compound	symmetry	system	theory	E_vac − E_CBM [eV]
V2MgO2F8	-	atomically thin sheet	LDA+U	5.99
(11-20)-oriented TlLaSSe surface	R3m	4.3 Å thick film	r²SCAN	2.21